Computed values

Mn1 O5 P1 V1 (No. 2) by r²SCAN+U -> P rms displacement from equilibrium along a, ⟨u_a²⟩^(1/2), at 298 K 0.066 Å, rms displacement u_rms of P along [010] at T = 298 K 0.064 Å, r.m.s. amplitude of thermal vibration of P along the c-axis at T = 298 K 0.062 Å, O rms displacement from equilibrium along a, ⟨u_a²⟩^(1/2), at 298 K 0.082 Å, rms displacement u_rms of O along [010] at T = 298 K 0.086 Å, r.m.s. amplitude of thermal vibration of O along the c-axis at T = 298 K 0.080 Å
calciborite (CaB2O4) by r²SCAN -> O rms displacement from equilibrium along a, ⟨u_a²⟩^(1/2), at 298 K 0.085 Å, rms displacement u_rms of O along [010] at T = 298 K 0.098 Å, r.m.s. amplitude of thermal vibration of O along the c-axis at T = 298 K 0.068 Å
BaSrAg2Te2F2 (P4mm) by r²SCAN -> r.m.s. amplitude of thermal vibration of Ag along the c-axis at T = 298 K 0.152 Å, root mean square atomic displacement (Ag, ⊥ c, 298 K) 0.167 Å, r.m.s. amplitude of thermal vibration of Ba along the c-axis at T = 298 K 0.121 Å, root mean square atomic displacement (Ba, ⊥ c, 298 K) 0.097 Å, r.m.s. amplitude of thermal vibration of Sr along the c-axis at T = 298 K 0.123 Å, root mean square atomic displacement (Sr, ⊥ c, 298 K) 0.106 Å
Ce1 Fe2 Si2 (No. 139) by r²SCAN -> r.m.s. amplitude of thermal vibration of Ce along the c-axis at T = 298 K 0.071 Å, root mean square atomic displacement (Ce, ⊥ c, 298 K) 0.064 Å, r.m.s. amplitude of thermal vibration of Fe along the c-axis at T = 298 K 0.067 Å, root mean square atomic displacement (Fe, ⊥ c, 298 K) 0.082 Å, r.m.s. amplitude of thermal vibration of Si along the c-axis at T = 298 K 0.076 Å, root mean square atomic displacement (Si, ⊥ c, 298 K) 0.074 Å
β-NaFeO2 by r²SCAN+U -> O rms displacement from equilibrium along a, ⟨u_a²⟩^(1/2), at 298 K 0.104 Å, rms displacement u_rms of O along [010] at T = 298 K 0.097 Å, r.m.s. amplitude of thermal vibration of O along the c-axis at T = 298 K 0.108 Å
Mg1 Mo2 O7 (No. 14) by r²SCAN -> O rms displacement from equilibrium along a, ⟨u_a²⟩^(1/2), at 298 K 0.137 Å, rms displacement u_rms of O along [010] at T = 298 K 0.144 Å, r.m.s. amplitude of thermal vibration of O along the c-axis at T = 298 K 0.145 Å
Co1 Li8 O6 (No. 185) by r²SCAN+U -> r.m.s. amplitude of thermal vibration of Li along the c-axis at T = 298 K 0.104 Å, root mean square atomic displacement (Li, ⊥ c, 298 K) 0.105 Å, r.m.s. amplitude of thermal vibration of Co along the c-axis at T = 298 K 0.068 Å, root mean square atomic displacement (Co, ⊥ c, 298 K) 0.069 Å, r.m.s. amplitude of thermal vibration of O along the c-axis at T = 298 K 0.083 Å, root mean square atomic displacement (O, ⊥ c, 298 K) 0.084 Å
Cr2 N1 (No. 162) by r²SCAN -> r.m.s. amplitude of thermal vibration of Cr along the c-axis at T = 298 K 0.061 Å, root mean square atomic displacement (Cr, ⊥ c, 298 K) 0.060 Å, r.m.s. amplitude of thermal vibration of N along the c-axis at T = 298 K 0.066 Å, root mean square atomic displacement (N, ⊥ c, 298 K) 0.064 Å
Au1 Cs1 F4 (No. 71) by r²SCAN -> F rms displacement from equilibrium along a, ⟨u_a²⟩^(1/2), at 298 K 0.203 Å, rms displacement u_rms of F along [010] at T = 298 K 0.201 Å, r.m.s. amplitude of thermal vibration of F along the c-axis at T = 298 K 0.171 Å
B2 Ca1 O6 Ti1 (No. 148) by r²SCAN -> r.m.s. amplitude of thermal vibration of Ca along the c-axis at T = 298 K 0.081 Å, root mean square atomic displacement (Ca, ⊥ c, 298 K) 0.088 Å, r.m.s. amplitude of thermal vibration of Ti along the c-axis at T = 298 K 0.074 Å, root mean square atomic displacement (Ti, ⊥ c, 298 K) 0.063 Å, r.m.s. amplitude of thermal vibration of B along the c-axis at T = 298 K 0.080 Å, root mean square atomic displacement (B, ⊥ c, 298 K) 0.069 Å
B1 Ga1 O4 Sn1 (No. 62) by r²SCAN -> B rms displacement from equilibrium along a, ⟨u_a²⟩^(1/2), at 298 K 0.078 Å, rms displacement u_rms of B along [010] at T = 298 K 0.065 Å, r.m.s. amplitude of thermal vibration of B along the c-axis at T = 298 K 0.078 Å, O rms displacement from equilibrium along a, ⟨u_a²⟩^(1/2), at 298 K 0.091 Å, rms displacement u_rms of O along [010] at T = 298 K 0.067 Å, r.m.s. amplitude of thermal vibration of O along the c-axis at T = 298 K 0.085 Å
PtSiS (Pca21) by r²SCAN -> Pt rms displacement from equilibrium along a, ⟨u_a²⟩^(1/2), at 298 K 0.054 Å, rms displacement u_rms of Pt along [010] at T = 298 K 0.054 Å, r.m.s. amplitude of thermal vibration of Pt along the c-axis at T = 298 K 0.054 Å, Si rms displacement from equilibrium along a, ⟨u_a²⟩^(1/2), at 298 K 0.062 Å, rms displacement u_rms of Si along [010] at T = 298 K 0.062 Å, r.m.s. amplitude of thermal vibration of Si along the c-axis at T = 298 K 0.063 Å
Cs2MnF5 (P4/mmm) by r²SCAN+U -> r.m.s. amplitude of thermal vibration of Cs along the c-axis at T = 298 K 0.131 Å, root mean square atomic displacement (Cs, ⊥ c, 298 K) 0.174 Å, r.m.s. amplitude of thermal vibration of Mn along the c-axis at T = 298 K 0.092 Å, root mean square atomic displacement (Mn, ⊥ c, 298 K) 0.116 Å, r.m.s. amplitude of thermal vibration of F along the c-axis at T = 298 K 0.141 Å, root mean square atomic displacement (F, ⊥ c, 298 K) 0.150 Å
Si1 Te2 (No. 72) by r²SCAN+rVV10 -> Si rms displacement from equilibrium along a, ⟨u_a²⟩^(1/2), at 298 K 0.150 Å, rms displacement u_rms of Si along [010] at T = 298 K 0.154 Å, r.m.s. amplitude of thermal vibration of Si along the c-axis at T = 298 K 0.142 Å, Te rms displacement from equilibrium along a, ⟨u_a²⟩^(1/2), at 298 K 0.158 Å, rms displacement u_rms of Te along [010] at T = 298 K 0.171 Å, r.m.s. amplitude of thermal vibration of Te along the c-axis at T = 298 K 0.163 Å
SrCaMgSbP (Cmc21) by r²SCAN+rVV10 -> P rms displacement from equilibrium along a, ⟨u_a²⟩^(1/2), at 298 K 0.084 Å, rms displacement u_rms of P along [010] at T = 298 K 0.099 Å, r.m.s. amplitude of thermal vibration of P along the c-axis at T = 298 K 0.114 Å
Er1 K1 S2 (No. 166) by r²SCAN+rVV10 -> r.m.s. amplitude of thermal vibration of K along the c-axis at T = 298 K 0.106 Å, root mean square atomic displacement (K, ⊥ c, 298 K) 0.121 Å, r.m.s. amplitude of thermal vibration of Er along the c-axis at T = 298 K 0.091 Å, root mean square atomic displacement (Er, ⊥ c, 298 K) 0.079 Å, r.m.s. amplitude of thermal vibration of S along the c-axis at T = 298 K 0.090 Å, root mean square atomic displacement (S, ⊥ c, 298 K) 0.087 Å